DFT results

1. organosilicate glass (SiCOH) with two methyl groups to three Si (modelled as Si27C18O45H54), one He atom, at one cell's lowest site, centred 2.35 Å from the nearest atom of the undisturbed glass, closest contact He to H 2.47 Å: rev-vdW-DF2 on r2SCAN+rVV10 geometries (remark: not checked against measurements; the glass is a bond-switching model) solution energy (from the free gas, negative if bound) -0.04 eV